According to the Boltzmann equation for a metal (r2SCAN, scaled by Ziman's formula, with PBEsol's spin-orbit correction), LiSn2Te3 (P-3m1, No. 164) (spin-orbit: if heavy) has a phonon-limited resistivity at 77 K by Ziman's formula in r2SCAN, with any correction for spin-orbit coupling of 22.25 μΩ cm.

According to r2SCAN, CdLi2MgP2 (P-4m2, No. 115) has a lattice thermal conductivity along a at 300 K by the Boltzmann equation in r2SCAN of 4.05 W/(m K), a lattice thermal conductivity along b at 300 K by the Boltzmann equation in r2SCAN of 4.05 W/(m K), a lattice thermal conductivity along c at 300 K by the Boltzmann equation in r2SCAN of 3.23 W/(m K), a free path beyond which half of the heat is carried at 300 K by the Boltzmann equation in r2SCAN of 46.3 nm, a mean lattice thermal conductivity with one isotope of each element at 300 K by the Boltzmann equation in r2SCAN of 3.85 W/(m K) and a share of the heat-carrying phonons' scattering that is by four-phonon collisions at 300 K by the Boltzmann equation in r2SCAN of 5.1 %.

According to r2SCAN+rVV10, Bi3La3Y2 (P63/mcm, No. 193) has a shear modulus of 29 GPa and a Young's modulus of 74 GPa.

According to r2SCAN+rVV10, Ba3Ca2O12SrW2 (P1, No. 1) has a density of 6.55 g/cm³, an energy above competing phases of 8 meV/atom and a cohesive energy of 6.33 eV/atom.

According to r2SCAN, O7RuSb3 (C2, No. 5) has a net magnetic moment of 0.0 μB per atom.

According to PBEsol, Hf2Te (C2/m, No. 12) has a density of 11.58 g/cm³, an energy above competing phases of -6 meV/atom and a states at Fermi level of 0.74 per eV per atom.

As measured, Mn2VGa (Fm-3m) has a saturation moment per atom of 0.415 μB (L2_1). At the r2SCAN level, Mn2VGa (Fm-3m) shows a net magnetic moment of 1.1 μB per atom.

At the Boltzmann equation in r2SCAN+rVV10 level, Ag2CdSiTe4 (I-42m, No. 121) shows a share of the lattice thermal conductivity that is tunnelling between modes at 300 K by the Boltzmann equation in r2SCAN of 13.47 %, a ratio of the best direction's lattice thermal conductivity to the worst's at 300 K by the Boltzmann equation in r2SCAN of 1.28, a lattice thermal conductivity in its worst direction at 300 K by the Boltzmann equation in r2SCAN of 0.63 W/(m K), a mean width of the phonons, as a share of their frequency, at 300 K by the Boltzmann equation in r2SCAN of 5.38 % and a mean lattice thermal conductivity at 300 K by the Boltzmann equation in r2SCAN of 0.75 W/(m K).

Measurements on LiF (Fm-3m) find a static permittivity of 9 (298 K, dc). At the r2SCAN0 level, LiF (Fm-3m) shows a static dielectric constant of 8.

At the r2SCAN+rVV10 level, cinnabar (mercury sulfide) shows a lattice thermal conductivity along a at 300 K by the Boltzmann equation in r2SCAN of 1.05 W/(m K), a lattice thermal conductivity along b at 300 K by the Boltzmann equation in r2SCAN of 1.05 W/(m K), a lattice thermal conductivity along c at 300 K by the Boltzmann equation in r2SCAN of 1.58 W/(m K), a free path beyond which half of the heat is carried at 300 K by the Boltzmann equation in r2SCAN of 15.6 nm, a mean lattice thermal conductivity with one isotope of each element at 300 K by the Boltzmann equation in r2SCAN of 1.23 W/(m K) and a share of the heat-carrying phonons' scattering that is by four-phonon collisions at 300 K by the Boltzmann equation in r2SCAN of 19.7 %.

According to r2SCAN+U, Cl6MnNb (R-3, No. 148) has a lowest optical vibration of 90 cm⁻¹.

According to PBE0, Na3O6Sr2Ta (Fddd, No. 70) (remark: without LO-TO splitting) has a highest zone-center phonon frequency of 679 cm⁻¹.